Compound & Symmetry & System & Method & Remark & Result & lab value \\
\hline
Ruddlesden-Popper Ba2ZrO4 & I4/mmm & neutral Ba vacancy, 35-atom cell & DFT-PBE & - & net spin magnetization integrated over the cell 2 μ_B; maximum local spin moment 0.224 μ_B & - \\
tetragonal WGeSi & I4mm & (110) surface, 9.2 Å film & SevenNet-0 (machine-learned potential) & - & surface energy γ 0.95 J m⁻² & - \\
tetragonal YScCu2 & P4/mmm & - & DFT-r2SCAN & - & average volume per atom 18.9 Å³ per atom & - \\
Pd & Fm-3m & (001) surface, 11.6 Å film & DFT-PBEsol & - & vacuum work function 5.23 eV & Pd (fcc, Fm-3m): work function 5.12 eV \\
cubic MnS2 & Pa-3 & (001) surface, 5.4 Å film & DFT-PBEsol & - & maximum local spin moment 2.856 μ_B & - \\
tetragonal Hf3TiO8 & I-42m & neutral O vacancy defect (3-fold site), 24-atom cell, from the pure elements & SCAN & doubtful: it includes the strain energy of another functional's geometry & defect formation energy 6.48 eV & - \\
trigonal Cd2SSe & P3m1 & - & DFT-PBEsol & - & unit-cell parameter a 4.216 Å; cell length c 6.883 Å; crystal density 5.265 g cm⁻³; average nearest-neighbor distance ⟨dNN⟩ 2.555 Å; minimum distance between any two atoms 2.527 Å & - \\
HfZrSnSe6 & - & sheet & HSE06@PBE & - & calculated highest occupied to lowest unoccupied eigenvalue gap 0.902 eV & - \\
Ga4Al2N3P3 & Cm & - & DFT-PBEsol & - & unit-cell parameter a 12.97 Å; unit-cell edge length b 3.507 Å; cell length c 8.322 Å; conventional unit cell angle β 105.7 degrees & - \\
rutile VO2 & - & - & DFT-PBE & - & DOS near EF (about ±0.2 eV) 0.482 states/eV per atom; spin polarization near EF 91.10 %; maximum local spin moment 1.029 μ_B & - \\
SnGeSb4Se8 & - & Si at the Sb position (site 3 of 4) in a sheet, 25% Si & DFT-PBEsol & doubtful & vacuum work function 5.18 eV & - \\
triclinic Hf2SiGeO8 & P-1 & - & TPSS & - & harmonic mean of the directional hole effective masses 1.981 m_0 & - \\
monoclinic YSc4N5 & C2/m & (100) surface, 18.8 Å film & DFT (LDA) & - & electron affinity 3.61 eV & - \\
TaGe2 & - & (0001) slab, about 9 Å thick, with Si for the outermost Ge & DFT-PBEsol & - & average nearest-neighbor distance ⟨dNN⟩ 2.580 Å; thickness excluding van der Waals radii 6.913 Å; nearest-neighbour separation between a substitutional atom and the host film 2.691 Å & - \\
SnGe3Se2Te2 & Cm & (010) surface, 8.2 Å film & DFT-PBEsol & - & ionization potential 4.65 eV & - \\
rhombohedral AlIn3Sb3N & R3m & - & TPSS & - & average volume per atom 27.8 Å³ per atom & - \\